First-principles data

Formula; Space group; Case; Method; Remark; Result
Ba2 Mg3 Si4; C2/m; r2SCAN-relaxed structure, b < a < c; r2SCAN with spin–orbit coupling; -; ratio λ/⟨σ⟩ of mean free path to direction-averaged conductivity (constant λ) 88.0 ×10⁻¹⁶ Ω m²
Mo1 Ni3; Pmmn; with lattice parameters ordered a < b; LAK; not checked against measurements; "resistivity–mean free path product for transport along a, constant-λ approximation 20.3 ×10⁻¹⁶ Ω m²; (ρ₀λ)_b, constant mean free path 4.89 ×10⁻¹⁶ Ω m²; resistivity–mean free path product for transport along c, constant-λ approximation 28.9 ×10⁻¹⁶ Ω m²; direction-averaged ρ₀λ product (constant mean free path approximation) 10.4 ×10⁻¹⁶ Ω m²"
C14 Laves phase KAu₂; P6₃/mmc; after r2SCAN structural relaxation; DFT-PBEsol; -; "resistivity–mean free path product for transport along a, constant-λ approximation 20.2 ×10⁻¹⁶ Ω m²; resistivity–mean free path product for transport along c, constant-λ approximation 20.8 ×10⁻¹⁶ Ω m²; ratio λ/⟨σ⟩ of mean free path to direction-averaged conductivity (constant λ) 20.4 ×10⁻¹⁶ Ω m²"
Au1 Ni3 Si6; R3̄m; after r2SCAN structural relaxation; DFT-HSE06; -; "resistivity–mean free path product for transport along a, constant-λ approximation 12.9 ×10⁻¹⁶ Ω m²; resistivity–mean free path product for transport along c, constant-λ approximation 63.7 ×10⁻¹⁶ Ω m²; ratio λ/⟨σ⟩ of mean free path to direction-averaged conductivity (constant λ) 17.5 ×10⁻¹⁶ Ω m²"
Ga3 Pd1 Sr1; Cmcm; r2SCAN-optimized geometry with lattice parameters c < a < b; LAK; -; "resistivity–mean free path product for transport along a, constant-λ approximation 21.5 ×10⁻¹⁶ Ω m²; (ρ₀λ)_b, constant mean free path 27.8 ×10⁻¹⁶ Ω m²; resistivity–mean free path product for transport along c, constant-λ approximation 19.2 ×10⁻¹⁶ Ω m²; ratio λ/⟨σ⟩ of mean free path to direction-averaged conductivity (constant λ) 22.3 ×10⁻¹⁶ Ω m²"
NiPdP; P-62m; r2SCAN structure; LAK; -; "resistivity–mean free path product for transport along a, constant-λ approximation 13.4 ×10⁻¹⁶ Ω m²; resistivity–mean free path product for transport along c, constant-λ approximation 12.4 ×10⁻¹⁶ Ω m²; ratio λ/⟨σ⟩ of mean free path to direction-averaged conductivity (constant λ) 13.0 ×10⁻¹⁶ Ω m²"
Rh1 Zn1; Pm3̄m; after r2SCAN structural relaxation; DFT-PBEsol; -; ρλ at constant λ 7.26 ×10⁻¹⁶ Ω m²
ZrSi2-type LuGe₂; -; r2SCAN-optimized geometry with lattice parameters c < a < b; DFT-HSE06; -; "resistivity–mean free path product for transport along a, constant-λ approximation 12.2 ×10⁻¹⁶ Ω m²; (ρ₀λ)_b, constant mean free path 22.9 ×10⁻¹⁶ Ω m²; resistivity–mean free path product for transport along c, constant-λ approximation 9.44 ×10⁻¹⁶ Ω m²; ratio λ/⟨σ⟩ of mean free path to direction-averaged conductivity (constant λ) 13.0 ×10⁻¹⁶ Ω m²"